Simulation summary

V2TlSe2 in I4/mmm by GGA-PBEsol -> ΔHf -0.49 eV per atom
YLi3Cl6 in P-31m by r²SCAN -> theoretical smallest direct gap 5.65 eV